Computed values

Compound, Space group, Method, Result
Pb8LiCs6, "R-3, no. 148", r2SCAN+rVV10, theoretical bandgap energy 0.00 eV
Rb2NaInO3, Cmme, HSE06 hybrid DFT, formation energy -1.37 eV per atom
WDyB4, "Pbam, no. 55", "r2SCAN, from the elastic constants", polycrystalline P-wave velocity VP 7.07 km/s; S-wave velocity VS of the polycrystalline aggregate 4.52 km/s; elastic Debye temperature 673 K
Be2SiS4, "I-4, no. 82", HSE06 hybrid DFT, theoretical direct band gap 3.54 eV
Be2K3F7, "C2221, no. 20", r2SCAN+rVV10, frequency of the softest optical mode at the Brillouin-zone center -24 1/cm; maximum zone-center phonon frequency with LO-TO splitting 961 1/cm
ThYSe2, "R-3m, no. 166", DFT (PBEsol), net magnetization 0.00 μB per atom
Li5Au5Zn6In4, I-4, r2SCAN meta-GGA, crystallographic density Dx 9.55 g cm⁻³; ΔE vs. competing phases 28 meV/atom; E_coh per atom 2.53 eV per atom; total DOS at the Fermi energy 0.20 per eV per atom
BeCaC, "P63/mmc, no. 194", r2SCAN meta-GGA, net magnetization 0.00 μB per atom
In3BS3, "P21/m, no. 11", r2SCAN meta-GGA, crystallographic density Dx 3.98 g cm⁻³; ΔE vs. competing phases 214 meV/atom; E_coh per atom 3.58 eV per atom
TeSeO4, P-4, r2SCAN meta-GGA, net magnetization 0.00 μB per atom
CdMgCa, "Imma, no. 74", DFT (PBEsol), formation energy -0.26 eV per atom
LuLi3F6, "P312, no. 149", r2SCAN+rVV10, net magnetization 0.00 μB per atom